According to r²SCAN, monoclinic sodium octafluorotantalate (Na<sub>3</sub>TaF<sub>8</sub>) [C2/c] has a shortest distance from Ta to its first shell of neighbours of 1.991 Å and a longest distance from Ta to its first shell of neighbours of 2.052 Å.
According to r²SCAN, TaNbN [Cm] has a shortest distance from Ta to its first shell of neighbours of 2.140 Å and a longest distance from Ta to its first shell of neighbours of 2.160 Å.
According to r²SCAN, monoclinic Ag<sub>3</sub>Ta<sub>5</sub> [C2/m] has a shortest distance from Ta to its first shell of neighbours of 2.638 Å and a longest distance from Ta to its first shell of neighbours of 3.432 Å.
According to r²SCAN+D3(BJ), monoclinic PtS<sub>4</sub>Se<sub>2</sub>Ta<sub>2</sub> [C2/m] has a shortest distance from Ta to its first shell of neighbours of 2.475 Å and a longest distance from Ta to its first shell of neighbours of 2.619 Å.
According to HSE, M'-yttrium tantalate [P2/c] has a shortest distance from Ta to its first shell of neighbours of 1.864 Å and a longest distance from Ta to its first shell of neighbours of 2.190 Å.